Within HSE06 on r2SCAN geometries, an O atom (bonded to 3 In and 1 Zn; 3.00 Å from the defect) at an O vacancy (charge +2; the missing O was bonded to 1 In, 1 Ga and 1 Zn; nearest metals Zn at 2.1 Å, In at 2.5 Å, Ga at 3.0 Å, Ga at 3.1 Å and Ga at 3.5 Å) in amorphous InGaZnO4 (cooled at 270 K/ps) (remark: such values missed their lab check; a learned potential made the glass) is found to have a nuclear quadrupole coupling constant C_Q of ¹⁷O of 2.15 MHz.

N at the [11̄00](112̄4) STGB in hcp Ru (tilt axis [11̄00], boundary plane (112̄4)) (solute replacing Ru at 0.9 Å from the GB plane, coverage of 1 atom per 0.65 nm²) was studied in r²SCAN (remark: this method missed its lab check; the solute relaxes over 1 Å off that site), where its segregation energy relative to an interstitial site in bulk Ru (negative = favorable segregation) equals -0.79 eV.

Within r2SCAN+rVV10, CH₃ adsorbed on the α-cristobalite SiO₂ (101) surface with 2.4 OSiMe3 nm⁻² and 2.4 OH nm⁻² (coverage 0.61 per nm², reacted: CH4 (with H from the surface, unbound)) (remark: not checked against measurements; one of several forms of this termination; other products may be lower) is found to have a reaction energy for chemisorption from the gas, with reaction at the surface (negative = exothermic) of -0.42 eV.